mBEEF gives Cs2InBiI6 (R3) an electron effective mass of 0.12 m_e. r2SCAN gives CsAlAsH (P3m1) (remark: doubtful) an electron effective mass of 0.22 m_e.